Calculated properties

Li₄Bi₂O (Cmmm), wavelength: 633, thickness: 10 by r2SCAN => least plasma energy over polarisations 0.03 eV, ratio of the second-greatest to the greatest of the three principal plasma energies 0.97, reflectance at 633 nm 83 %, plasmonic quality −ε1/ε2 at 633 nm 10.00, lightness L* 86, redness a* 7
BaMgZnP2 (P3m1) by HSE06 => computed band gap 1.55 eV
AgScP₂S₆ (P3̄1c) by HSE06+D3 => formation energy -0.79 eV per atom
Rb₃MgTiBr₉ (P3m1) by r2SCAN => computed Kane energy of the transition across the least direct gap 0.00 eV
HgZn₂Sb₃ (P2₁/c) by strained cells' stresses (r²SCAN) => longitudinal modulus, as AMSET was given it 77 GPa
Y₂TeS₂ (Immm) by HSE06 => computed least direct gap 2.84 eV
Ca₃Fe₇Si₆O₂₄ (C2) by r²SCAN+U, with HSE06's ε∞ => static dielectric constant 16.4
Li₃TaSb₈O₁₆ (C222) by r²SCAN+rVV10 => volume 14.8 Å³ per atom
Zn₂BiSb₃ (P4₁), temperature: 600, bands: hse06, carriers: electrons, doping: 19 by r²SCAN's bands fitted to HSE06's (with spin-orbit coupling) => band gap of the bands used, in HSE06 with spin-orbit coupling 1.05 eV
MgSi₁₂C₁₂ (P3m1) by HSE06 => volume 10.5 Å³ per atom
Ti2BeB3 (Imm2) by r2SCAN => volume 9.1 Å³ per atom
BaSrPH (P2₁/c) by DD-RSH-CAM with spin-orbit coupling => computed band gap 2.30 eV
Cu₂GeO₃ (C2/c), temperature: 300 by r2SCAN => lattice thermal conductivity in its best direction at 300 K by the Boltzmann equation in r2SCAN 11.34 W/(m K), mean lattice thermal conductivity with one isotope of each element at 300 K by the Boltzmann equation in r2SCAN 8.73 W/(m K), share of the heat-carrying phonons' scattering that is by four-phonon collisions at 300 K by the Boltzmann equation in r2SCAN 14.1 %, free path beyond which half of the heat is carried at 300 K by the Boltzmann equation in r2SCAN 51.6 nm, lattice thermal conductivity along a at 300 K by the Boltzmann equation in r2SCAN 10.75 W/(m K), lattice thermal conductivity along b at 300 K by the Boltzmann equation in r2SCAN 9.52 W/(m K)
Pt₅Si₃ (121) surface (Pbam) by r2SCAN (remark: perhaps lowered by a distortion) => surface energy 1.12 J/m²
In4AsP3 (P63mc) by HSE06 => computed least direct gap 1.21 eV
CsBiO₂ (C2/c) by r²SCAN+rVV10 => net magnetic moment 0.00 μB per atom
MgNi₂V₂O₈ (Cmce) by r2SCAN => net magnetic moment 0.00 μB per atom
YTa₂O₅N (001) surface (Pc) by r2SCAN => surface energy 1.63 J/m²
Na2HfF6 (P-62m) by r2SCAN => formation energy -3.67 eV per atom
AcBeSi (112̄4) surface (P6₃/mmc) by r2SCAN => surface energy 1.19 J/m²
Ti₂Be₂C₃ (R3̄m) by r2SCAN => formation energy -0.67 eV per atom
Al₂GeTe (I4̄2d) by r2SCAN => net magnetic moment 0.00 μB per atom
HfTi₂SnO₇ (Cm), gap: G0W0 by G0W0 from r²SCAN => computed least direct gap by G0W0, before the exciton 3.42 eV
Y₃O (R3̄c) by Meep, on r²SCAN => wire-grid extinction ratio at 365 nm 17.1 dB, wire-grid transmittance at 365 nm 62 %
Mg3BeSe4 (I-42m) by r²SCAN+rVV10 => volume 23.5 Å³ per atom
La₂Gd₂Cu₂MnO₁₀ (P2₁/c) by r²SCAN+U => volume 12.3 Å³ per atom
WIr₂B₆ (Cmcm) by r2SCAN => shear modulus 195 GPa, Young's modulus 487 GPa
MgBeMn₂Al₄Mo₃O₁₆ (011̄1) surface (P3m1) by r2SCAN (remark: may be polar) => surface energy 1.58 J/m²
Bi₂TeS₂ (R3m), temperature: 900, bands: hse06, carriers: holes, doping: 19 by AMSET without the carriers' screening of phonons (r²SCAN's bands fitted to HSE06's, with spin-orbit coupling) => mobility of holes at 900 K by AMSET 6 cm²/(V s), mobility of holes at 900 K by AMSET along the second-best axis 7 cm²/(V s), share of polar phonons in the pure crystal's scattering of holes at 900 K 89 %, rate at which polar phonons scatter holes in the pure crystal at 900 K 297.7 per ps, mobility with 10¹⁹ holes per cm³ at 900 K by AMSET 6 cm²/(V s), conductivity with 10¹⁹ holes per cm³ at 900 K by AMSET 24 S/cm
ordered Cd₀.₇₅Zn₀.₂₅SnAs₂ (P4̄) by rev-vdW-DF2 => density 5.47 g/cm³, energy above competing phases 5 meV/atom
Sc₃TiB₈ (P6/mmm), spin-orbit: if heavy by r2SCAN => phonon-limited resistivity at 300 K along the best direction in r2SCAN, with any correction for spin-orbit coupling 9.78 μΩ cm, ratio of the highest to the lowest resistivity by direction in r2SCAN, with any correction for spin-orbit coupling 1.56, phonon-limited resistivity at 77 K by Ziman's formula in r2SCAN, with any correction for spin-orbit coupling 0.27 μΩ cm, rise of the phonon-limited resistivity with temperature at 300 K 0.560 % per K, Drude lifetime of the electrons at 300 K in r2SCAN, with any correction for spin-orbit coupling 19.6 fs, plasma energy in r2SCAN, with any correction for spin-orbit coupling 4.74 eV
LiMo₄N₅ (R3m) by r2SCAN => shear modulus 136 GPa, Young's modulus 346 GPa